an intermediate of the gas-phase reaction Mo(N(CH3)2)4 + cyclo[OSiH2OSiH2] → Mo(OSiH2OSiH2N(CH3)2)(N(CH3)2)3, singlet, with both the old and the new bonds; second reactant: a molecular model of a siloxane ring of two Si; surface modeled: silica by ωB97M-V//ωB97X-D3(BJ) (ωB97X-V for some structures) (remark: not checked against measurements) => ΔH(298 K) relative to separated reactants -86.8 kJ mol⁻¹
hexagonal La2O3 (P-3m1), Si on La's site next to a vacancy of O, charge +1, on the O site with 4 La at 2.37 to 2.45 Å, atom: O with 1 Si at 1.71 Å and 3 La at 2.57 to 2.68 Å, 1.7 Å from the defect by r²SCAN => net Bader charge on O in the ground state -1.55 e, Bader charge difference Δq of O (defective minus pristine crystal) -0.19 e
amorphous In-Ga-Zn oxide (In:Ga:Zn = 3:1:1), O atom (bonded to 3 In and 1 Ga; 2.73 Å from the defect) (the lower in coupling of 2 such) at an O vacancy (charge +2; the missing O was bonded to 4 In; nearest metals In at 2.2 Å, In at 2.6 Å, In at 2.7 Å, In at 3.1 Å and In at 3.6 Å) by r²SCAN (remark: such values missed their lab check; a learned potential made the glass) => ¹⁷O NMR quadrupolar coupling parameter C_Q -2.73 MHz, electric field gradient asymmetry parameter 0.73
GeH₄ + Si₂Cl₆ → GeH₃SiCl₃ + SiHCl₃ (silylation, gas phase) by transition-state theory with Eckart tunneling on PBE0-D3(BJ)//ωB97X-D3(BJ) (remark: not checked against measurements) => log10 of the bimolecular rate constant in cm³/(molecule·s) at 100 °C (high-pressure limit) -49.4, log10 of the bimolecular rate constant in cm³/(molecule·s) at 200 °C (high-pressure limit) -41.8, log10 of the bimolecular rate constant in cm³/(molecule·s) at 300 °C (high-pressure limit) -36.7, log10 of the bimolecular rate constant in cm³/(molecule·s) at 400 °C (high-pressure limit) -33.2
amorphous indium gallium zinc oxide with an atomic ratio of In:Ga:Zn = 3:2:1, O atom (bonded to 3 In and 1 Ga; 3.02 Å from the defect) at an O vacancy with one H 2.0 Å away (charge -1; as H on metal; the missing O was bonded to 3 In and 1 Ga; the metals nearest to the vacant site are Ga at 1.8 Å, In at 1.8 Å, In at 2.2 Å, In at 2.4 Å and Ga at 3.8 Å) by r²SCAN (remark: such values missed their lab check; a learned potential made the glass; it may ionize in a larger cell; metals trap two of the electrons, and in HSE06 such forms are almost never as stable as charge +1) => ¹⁷O NMR quadrupolar coupling parameter C_Q 3.18 MHz, electric field gradient asymmetry parameter 0.39
(101) surface of α-cristobalite SiO₂ with 4.9 Q³ silanols/nm², band of the Si-O stretch of O bonded to Mo and Si (mixed with the Mo-O stretch of O bonded to Mo and Si; one mode per cell) at the reacting site after the step O-Mo(NMe2)3* → O-MoH(NMe2)2* + MeN=CH2 (earlier: Mo(NMe2)4 binds at O-H and loses NMe2 as HNMe2), 1.6 nm² cell by r2SCAN+rVV10 (remark: such values missed their lab check in r2SCAN+rVV10; the product may have lower forms) => harmonic vibrational frequency 1033 cm^-1, harmonic frequency ω of the deuterated analog (D for H) 1023 cm^-1
4H-SiC (P63mc), Pd on Si's site, 4H polytype, charge +2, on the Si site with 4 C at 1.89 to 1.90 Å by r²SCAN (remark: such values missed their lab check) => average initial-state C 1s core-level shift (CLS, binding-energy scale) from pristine bulk for 3 atoms in the shell 2.0 Å from the defect center, lower in value of the shell's 2 environments 2.14 eV, C 1s BE shift vs. defect-free bulk in the initial-state approximation (single atom 2.0 Å from the defect centre, higher-valued of 2 environments at this distance) 2.20 eV, C 1s binding energy shift relative to defect-free bulk in the initial-state approximation (single atom 4.8 Å from the defect centre) 0.79 eV
H₃O⁺-mediated Si–O bond hydrolysis in SiF₃–OSiH₃ (SiO₂ cluster model) in aqueous solution, 1 further explicit water, etchant at 1 mol/L, associative path by LC-ωPBE-D3(BJ)/SMD//B3LYP-D4 (remark: this method missed its lab check; with so few waters the separated reactants lie too high, so the etchant seems too reactive) => Gibbs free energy of the reactant complex relative to the separated reactants at 25 °C 33.0 kJ mol⁻¹, Gibbs free energy of the first transition state (Si-O bond formation) relative to the separated reactants at 25 °C 87.4 kJ mol⁻¹, Gibbs free energy of the first intermediate (adduct) relative to the separated reactants at 25 °C 76.5 kJ mol⁻¹, Gibbs energy ΔG at 25 °C of transition state 2 (2 hydrogen transfers) referenced to infinitely separated reactants 107.4 kJ mol⁻¹, Gibbs free energy of the product complex relative to the separated reactants at 25 °C 62.4 kJ mol⁻¹
α-Ga2O3 (R-3c) with Hf on 1.56% of the Ga sites (6.5×10²⁰ cm⁻³), periodic array of neutral dopants, at the undoped r2SCAN lattice, no spin-orbit coupling by TASK on r2SCAN geometries (remark: not checked against measurements) => avg. energy of the Hf d level in the CB (vs. VBM) 6.92 eV, offset from the valence band maximum to the low-energy edge of the hafnium d resonance in the conduction band 6.78 eV, upper edge of the Hf d level in the conduction band relative to the VBM 7.08 eV, electron occupancy of the resonant Hf d level in the CB 0.0 %, Hf contribution to the Hf d-derived level in the conduction band 58 %
wurtzite AlN (P63mc), Zr on Al's site next to a vacancy of Al, charge 0, spin 1, about Cs symmetry, nucleus: N with 2 Al at 1.81 Å and 1 Zr at 1.95 Å, 3.31 Å from the atom with the most spin by PBEsol on HSE06 geometries => isotropic ¹⁴N hfcc 2.06 MHz, nitrogen-14 anisotropic hyperfine parameter (A∥ − a)/2 1.51 MHz, e²Qq/h (¹⁴N) -1.36 MHz, Voronoi spin population of the atom 0.072 electrons
amorphous indium gallium zinc oxide with an atomic ratio of In:Ga:Zn = 2:1:3, In atom (bonded to 5 O and 1 H; to 6 O without the defect; 2.00 Å from the defect) at an O vacancy holding one H (charge -1; as H on metal; the missing O was bonded to 2 In and 2 Zn; nearest metals In at 2.2 Å, In at 2.3 Å, Zn at 2.4 Å, Ga at 2.9 Å and Zn at 3.0 Å) by r²SCAN (remark: not checked against measurements; a learned potential made the glass; it may ionize in a larger cell; metals trap two of the electrons, and in HSE06 such forms are almost never as stable as charge +1; without the cell's charged background, about 0.2 eV higher per unit of positive charge; with the core hole its sign may differ) => In 1s binding energy shift in the initial-state approximation, relative to the In mean in the pristine film -0.23 eV, initial-state contribution to the In 1s binding energy shift, referenced to the same atom with no defect present 0.14 eV
CH₃NH₂ on the Al/Cu-terminated (101) facet of the θ phase of CuAl₂ by optB88-vdW//rev-vdW-DF2 (remark: the same calculation in rev-vdW-DF2 missed its lab check) => adsorption energy ΔE_ads (exothermic negative) -1.06 eV, formation energy (gas-phase references: CH₄, NH₃, H₂) -0.03 eV
one H2O molecule on free-standing graphene with a six-atom hole (one ring) by rev-vdW-DF2 on r2SCAN+rVV10 geometries (remark: r2SCAN+rVV10 missed its lab check on the few such cases measured; one such state, which may not be the lowest) => ΔE_diss for dissociative adsorption, negative if exothermic from the free gas -7.56 eV
polar orthorhombic (Pca21) ZrO2 with uncompensated vacancies on 1.56% of the O sites, (001) film at +2% biaxial strain, Zr32O63 cell, uniform polarization reversal with oxygen crossing the cation planes, through Pbcm by r²SCAN (remark: the same calculation in r2SCAN+rVV10 missed its lab check; real films switch at far lower fields) => forward intrinsic coercive field (maximum-slope estimate from the switching path) 13.7 MV/cm, Ec (intrinsic, max. path slope, backward) 13.8 MV/cm
Hf segregated to the coincidence interface between Mo(110) and body-centered cubic Ta(110), one solute atom per 0.63 nm², matched at 9:8 surface cells, rotated by 19.5°, Ta strained by 1.1% and 1.1% by r²SCAN (remark: this method missed its lab check; an idealized interface, with no sites tried inside the Ta; an atom of the conductor has entered the other material) => Rice-Wang change in work of separation per solute atom, solute on the Mo fracture surface (negative if embrittling) -0.87 eV, change in work of separation per area for cleavage that leaves the solute on molybdenum -0.22 J/m^2
[Fe(C₃H₃O₄)(H₂O)₅]+ in water, octahedral, quintet, ligand bound by 1 carboxyl O, protonated at carboxyl O; ligand, in any protonation state: malonate by ωB97M-V/SMD//B3LYP-D4 with no outer waters => Fe IAO atomic charge 1.43 e, intrinsic-atomic-orbital partial charge of the malonate ligand -0.71 e, mean q_IAO per H₂O ligand 0.06 e, maximum hydrogen IAO charge 0.434 e, integrated spin density on Fe 3.79
cubic Ta (Im3̄m), interstitial nitrogen atom, most stable site, N next to 6 Ta, N taken from N2 gas by r²SCAN (remark: this method missed its lab check on heats of solution) => solution energy E_sol excluding zero-point energy -2.94 eV, E_sol (with ZPE) -2.91 eV
gaseous MoBr(CO)3, name: bromotricarbonylmolybdenum by binary-encounter-Bethe (BEB) theory on G0W0 levels//ωB97X-D3(BJ) (remark: not checked against measurements) => electron collisional ionisation rate coefficient in a Maxwellian plasma with kT_e = 2 eV 6.9e-16 m³/s, electron collisional ionisation rate coefficient in a Maxwellian plasma with kT_e = 3 eV 4.8e-15 m³/s, electron collisional ionisation rate coefficient in a Maxwellian plasma with kT_e = 5 eV 2.8e-14 m³/s, electron collisional ionisation rate coefficient in a Maxwellian plasma with kT_e = 10 eV 1.3e-13 m³/s
the aqueous cleavage of the Sn-O bond of Sn(OH)3-OIn(OH)2(H2O) (a cluster model of an oxide of In, Ga, Zn or Sn, such as IGZO or ITO) by H3PO4, 3 further explicit waters, etchant at 1 mol/L, a path on which the metal first binds the new group by LC-ωPBE-D3(BJ)/SMD//B3LYP-D4 (remark: this method missed its lab check; in ωB97M-V/SMD it lies below a neighboring minimum, so is no barrier from that side; includes the metal's uptake of water; the metal may hold too few waters; forms with a further bridge, which can be much lower, were left out) => relative Gibbs energy of TS2 (hydrogen transfer, 25 °C, separated reactants as zero) -105.2 kJ mol⁻¹
CH₃CH(CH₃)OH* → CH₃CH(CH₂)OH* + H* on Ru(0001) precovered with 2.0 CH₂CHCHCH₂/nm², 1.02 nm² cell by rev-vdW-DF2 (remark: this method missed its lab check on clean surfaces' barriers) => activation energy from the adsorbed reactant 0.81 eV, TS energy shift, covered minus clean surface, gas-referenced 0.41 eV
O3≡Si• dangling bond near the SiO₂/Si₀.₇₅Ge₀.₂₅(110) interface, with the Si₀.₇₅Ge₀.₂₅ pseudomorphically strained to Si, 4.3 Å into the amorphous SiO2 from interface 2, total charge 0, reaction: Si-Cl + H2O → Si-OH + HCl by r²SCAN (remark: one path at one site in one model; an end point may not be fully relaxed; not checked against measurements) => E_rel of the initial state (ref. charge-neutral passivated site alone and free H₂O) -0.15 eV, transition-state energy ETS referenced to the isolated neutral passivated dangling bond and H₂O(g) 0.85 eV, energy of the final configuration relative to an isolated uncharged passivated centre and one H₂O molecule in vacuum 0.32 eV
the gas-phase ion-pair formation e⁻ + Ru(PF3)5 → Ru(PF3)4⁺ + PF3⁻ + e⁻ by PBE0-D3(BJ)//ωB97X-D3(BJ) (remark: not checked against measurements; the double hybrid and the other functionals disagree) => thermochemical threshold at 0 K 9.56 eV
amorphous indium gallium zinc oxide with an atomic ratio of In:Ga:Zn = 4:1:1, Ga atom (bonded to 5 O; 3.56 Å from the defect) at interstitial H (charge -1; as a hydroxyl; nearest metals In at 2.6 Å, In at 2.7 Å, In at 2.7 Å, In at 2.7 Å and In at 2.7 Å) by LAK on r2SCAN geometries (remark: such values missed their lab check; a learned potential made the glass; the structure isn't a minimum in HSE06; it may ionize in a larger cell; metals trap two of the electrons, and in HSE06 such forms are almost never as stable as charge +1) => C_Q(⁷¹Ga) -12.6 MHz
a free-standing (101) film of 8 cation layers cut from polar orthorhombic (Pca21) Hf0.5Zr0.5O2, polar axis c, Hf and Zr in alternate planes, with 1 × (3 O replaced by 2 N) on each face per 37 Å² cell, faces named by its polarization as cut by r2SCAN+rVV10 (remark: not checked against measurements; the film left that phase as it relaxed, and what it became depends on the search) => mean Bader charge of the cations in cation layer 7 from the face the polarization points toward 2.58 e, mean Bader charge of the cations in cation layer 8 from the face the polarization points toward 2.46 e